{"formula": "Co_i in amorphous TeO2", "case": "mean of per-cell minimum-energy sites", "xc": "DFT-r2SCAN", "remark": "not checked against measurements; a learned potential made the glass", "charge-state transition level (+3/+2) referenced to the VBM [eV]": 0.52, "charge-state transition level (+2/0) referenced to the VBM [eV]": 1.73}
{"formula": "amorphous multicomponent oxide with In, Ga and Zn cations in a mole ratio of 4:1:1", "case": "In atom (bonded to 5 O; 3.46 Å from the defect) at interstitial H (charge -1; as H on metal; nearest metals Zn at 1.6 Å, In at 2.4 Å, Ga at 2.9 Å, In at 3.0 Å and In at 3.0 Å)", "xc": "DFT-r2SCAN", "remark": "such values missed their lab check, which had only other elements; a learned potential made the glass; usually not the lowest form at this charge", "¹¹⁵In NQCC (C_Q) [MHz]": -211, "quadrupolar asymmetry": 0.71}
{"formula": "amorphous multicomponent oxide with In, Ga and Zn cations in a mole ratio of 1:4:1", "case": "metal atom (of those within 4 Å) whose 1s level changes most at an O vacancy (charge +2)", "xc": "r2SCAN ΔSCF", "remark": "not checked against measurements; a learned potential made the glass; some sites include a lasting rearrangement of the glass", "intersite spread in the chemical shift of the In 3d photoelectron binding energy (1σ, restricted to the 5 sites where that atom is In) [eV]": 0.29}
{"formula": "ZrC", "sg": "Fm-3m", "case": "F migration by the interstitial mechanism, at rest F takes a site of C and pushes that atom out", "xc": "RPBE on rescaled r2SCAN geometries", "remark": "not checked against measurements; reaching this path from the most stable site may cost more", "migration barrier for 3D diffusion without ZPE correction [eV]": 3.27, "ZPE-corrected 3D migration barrier (ZPE from r2SCAN) [eV]": 3.29}
{"formula": "hydroxylated α-Al2O3(0001) (15.3 bridging OH/nm²)", "case": "Si atom (in a molecule with no bond to the surface; bonded to O and 3 C) of intact adsorbed SiMe3(OEt), coverage = 0.73/nm2", "xc": "HSE06 ΔSCF on r2SCAN+rVV10 geometries", "remark": "its lab check passed, but had no case like this", "BE(Si 2p3/2) relative to E_vac of the surface prior to adsorption (single-line experimental calibration) [eV]": 105.74}
{"formula": "the aqueous conversion of [Zr(C3H6NO3)(OH)3(H2O)2] (capped octahedral, singlet, ligand bound by 1 amine N and 1 carboxyl O, protonated at alcohol O) to [Zr(C3H6NO3)(OH)3] (octahedral, singlet, ligand bound by 1 alcohol OH, 1 amine N and 1 carboxyl O, protonated at coordinated alcohol O)", "case": "balanced by liquid water; ligand, in any protonation state: L-serinate", "xc": "ωB97M-V/SMD//B3LYP-D4 with 12 explicit outer waters and a learned potential's vibrations", "remark": "not checked against measurements; unsure by about 10 kJ/mol", "ΔG°(25 °C) [kJ/mol]": 15.0}
{"formula": "a perfect crystal of fcc Ag", "case": "pulled normal to (111) at 0 K with the lateral lattice held and no shear, in its smallest cell, which allows no slip, tension positive", "xc": "DFT-PBEsol", "normal stress under 18% tensile strain [GPa]": 15.2, "normal stress under 21% tensile strain [GPa]": 15.4, "normal stress under 21.75% tensile strain [GPa]": 15.3, "normal stress under 22.5% tensile strain [GPa]": 15.3, "normal stress under 24% tensile strain [GPa]": 15.2, "normal stress under 27% tensile strain [GPa]": 14.6}
{"formula": "the aqueous oxidation of the Si-Si bond of SiH3-SiH3 (a cluster model of silicon) by HO2⁻", "case": "4 further explicit waters, etchant at 1 mol/L, multistep oxidation", "xc": "ωB97M-V/SMD//B3LYP-D4", "remark": "this method missed its lab check", "ΔG of the reactant complex vs. separated reactants (25 °C) [kJ/mol]": 18.8, "Gibbs free energy of the first transition state (Si-O bond formation) relative to the separated reactants at 25 °C [kJ/mol]": 29.7, "relative Gibbs energy of the intermediate adduct (25 °C, separated reactants taken as zero) [kJ/mol]": 22.3, "second transition-state free energy at 25 °C for silicon–oxygen bond formation with hydrogen transfer and cleavage of the Si–Si and O–O bonds, referenced to infinitely separated reactants [kJ/mol]": 59.4, "Gibbs free energy change from the separated reactants to the product complex at 25 °C [kJ/mol]": -504.3}